Simulation summary

crystal  space group  system  method  remark  result
RuTaW2  F-43m, No. 216  -  r²SCAN  -  DOS near EF (about ±0.2 eV) 0.676 states/eV per atom; Fermi-surface average of vF 4.240 10⁵ m/s; directionally averaged bare plasma frequency 5.143 eV; direction-averaged resistivity scaling figure of merit (ρ0λ) 9.463 10⁻¹⁶ Ω m²
SrGa2Ge2  P-3m1  -  WC  -  DOS near EF (about ±0.2 eV) 0.211 states/eV per atom
Al2AsBi3Ga2  P3m1, No. 156  keeping the Ga2Al2AsSb3 lattice  SCAN+rVV10  -  DOS near EF (about ±0.2 eV) 0.064 states/eV per atom
rocksalt gallium(III) arsenide  Fm-3m, No. 225  -  r²SCAN  -  DOS near EF (about ±0.2 eV) 0.523 states/eV per atom; Fermi-surface average of vF 9.228 10⁵ m/s
LaPt3B  Pm-3m  -  BLYP  -  DOS near EF (about ±0.2 eV) 0.769 states/eV per atom
FeIr7  Fm-3m, No. 225  -  MS0  not the ground state  DOS near EF (about ±0.2 eV) 0.767 states/eV per atom; spin polarization P close to the Fermi level 14.08 %; maximum local spin moment 3.367 Bohr magnetons
MoPRh  P-62m, No. 189  -  r²SCAN  -  DOS near EF (about ±0.2 eV) 0.391 states/eV per atom
Ta3VW2  P4/mmm, No. 123  -  rSCAN  -  DOS near EF (about ±0.2 eV) 1.025 states/eV per atom